First-principles data

formula; space group; system; theory; remark; result
Co-Pd compound CoPd3; R-3m; (11-20) facet, 8.1 Å thick layer; MS-B86bl; -; work function 4.41 eV
AuAgRh2P4O16; C2/m; -; PBEsol; -; net moment 0.00 μB/atom
NbPt5Pd2; I4/mmm; -; PBEsol; -; density of states within about 0.4 eV of the Fermi level 0.867 states/eV per atom
AgCuS6; C2/m; sheet, 1 layer; HSE06+D3(BJ); -; work function 5.44 eV
Pt-Zn-Sn compound Pt9ZnSn2; P4/mmm; Sn-site Pb, substituted fraction x = 1/8; HSE06; -; density of states within about 0.4 eV of the Fermi level 0.435 states/eV per atom
AuAg4Sn; Pm; -; r2SCAN; -; density of states within about 0.4 eV of the Fermi level 0.236 states/eV per atom
W2Ta2S7Te; P1; -; SCAN+rVV10; -; density of states within about 0.4 eV of the Fermi level 0.426 states/eV per atom
zirconium nickel germanide ZrNiGe; P63mc; (10-10) facet, 3.5 Å thick layer; r2SCAN; -; surface energy 2.18 J/m2
Zr-Rh-Cu-Al compound Zr3RhCu2Al3; P31m; neutral Zr vacancy defect, cell size N_atoms = 27; HSE06; -; density of states within about 0.4 eV of the Fermi level 0.554 states/eV per atom
Ru-Co-Al compound Ru4CoAl5; P4/mmm; (110) facet, 8.3 Å thick layer; HSE12; -; density of states within about 0.2 eV of the Fermi level 0.423 states/eV per atom
platinum disulphide; P63mc; 2D form, 4 monolayers; rev-vdW-DF2; -; cleavage energy 0.36 J/m2
Bi2STeI2; Pm; -; LDA; doubtful: it includes the strain energy of another functional's geometry; energy of formation -0.53 eV/atom
GeSbSe; C2/m; sheet, 1 layer; HSE06+D3; -; cleavage energy 0.27 J/m2
Zr-Pd-Au compound Zr2PdAu; P4/mmm; Au-site Hg, substituted fraction x = 1/8; PBEsol; -; substitution energy 0.57 eV
Cu-In-Sn compound CuInSn2; P4/mmm; neutral Sn on the Cu site, cell size N_atoms = 32; r2SCAN; -; density of states within about 0.4 eV of the Fermi level 0.434 states/eV per atom
Ru-Fe-Al compound Ru4FeAl5; P4/mmm; (110) facet, 8.4 Å thick layer; r2SCAN; -; net moment 0.36 μB/atom